DFT results

NaAg3Bi2Ni4V6O24 [C2/c] by r2SCAN+U (remark: the magnetic order is undecided) -> largest site-resolved magnetic moment 1.70 μ_B, Js 0.00 T, magnetic energy difference ΔE = E_other − EFM (lowest-energy other order) -1 meV per magnetic atom
BeTa4Se8 [F-43m] by r2SCAN with the gap of HSE06, with independent particles -> extinction coefficient k of the film at 193 nm 2.61, film refractive index at 193 nm 2.83, thickness needed to block 193 nm light to OD 3 38 nm
Pb₃Tm₅Ge [P6₃/mcm] by isotropic Eliashberg theory in r2SCAN -> Tc obtained from the isotropic Eliashberg equations with the r²SCAN functional 0.4 K
HgAsF₆ [R3̄] by r2SCAN+rVV10 -> largest site-resolved magnetic moment 0.36 μ_B, Js 0.00 T, magnetic energy difference ΔE = E_other − EFM (lowest-energy other order) -31 meV per magnetic atom
PbRh₃Ge₂ [P6̄2m] by r2SCAN -> magnetic moment 0.00 μB/atom
NaCd12In [Ima2] by r2SCAN -> maximum zone-center phonon frequency without the nonanalytic correction 154 cm⁻¹, wavenumber of the softest optical phonon 32 cm⁻¹, frequency of Na vibrating in phase with its periodic images 52 cm⁻¹
Mg₃Ge₂Te₆ [P3̄1c], temperature: 300 by Boltzmann equation in the hybrid HSE06 -> mean phonon thermal conductivity at 300 K from Boltzmann transport with the HSE06 hybrid functional 1.23 W m⁻¹ K⁻¹, smallest eigenvalue of κ_lat (HSE06, phonon BTE, T = 300 K) 0.78 W m⁻¹ K⁻¹, κL anisotropy (max/min) at 300 K from the HSE06 phonon BTE 1.86, mean frequency-normalised phonon linewidth at 300 K from HSE06 Boltzmann transport 3.51 %, wave-like tunneling fraction of κL at 300 K from the Boltzmann transport equation with HSE06 13.69 %
InSb2P3S12 [I-4] by r2SCAN+rVV10 -> mass per unit volume 3.06 g/cm³, formation energy ΔEcp relative to the most competing phases 79 meV per atom, cohesive energy 3.40 eV atom⁻¹
ZrCa₇N₆ [Ibam] by HSE06 -> p-type Fermi surface complexity factor calculated with the HSE06 hybrid functional 1.4, HSE06 hole effective mass along the lightest direction 1.63 m_0, HSE06 hole effective mass along the heaviest direction 2.66 m_0, smallest HSE06 direct gap between the top two valence bands near the band edge 0.01 eV, assured hole Fermi surface complexity factor (HSE06) 1.4, assured hole density-of-states effective mass (HSE06) 2.64 m_0
AlLu₅TeO₁₂ [C2] by HSE06 -> formation energy per atom -3.10 eV atom⁻¹
cation-ordered rocksalt NbLi₃O₄ by Boltzmann equation in r2SCAN -> mean relative phonon linewidth at 300 K (r2SCAN) 3.8 %
Ta₂SrN₄ [Pnma] by HSE06 -> calculated E_gap 1.86 eV
half-Heusler LiMgSb [F-43m] by HSE06 with spin-orbit coupling where it matters -> CBM effective mass 0.30 m_0
AgBe2AlO4 [R-3m], temperature: 300 by Boltzmann equation in r2SCAN -> direction-averaged lattice contribution to the thermal conductivity at 300 K from Boltzmann transport theory at the r2SCAN level 66.05 W m⁻¹ K⁻¹, r2SCAN phonon thermal conductivity κph in the direction of poorest heat conduction at 300 K 27.49 W m⁻¹ K⁻¹, maximum-to-minimum directional phonon thermal conductivity ratio at 300 K from the r²SCAN functional 3.1, mean relative phonon linewidth at 300 K (r2SCAN) 0.5 %, proportion of κL due to wave-like phonon tunnelling at 300 K (Boltzmann equation, r2SCAN) 0.49 %
tetragonal TaO₅P by DD-r2SCANH with spin-orbit coupling -> calculated E_gap 6.72 eV
MgCdO2 [R-3m] by r2SCANh -> static relative permittivity 14.0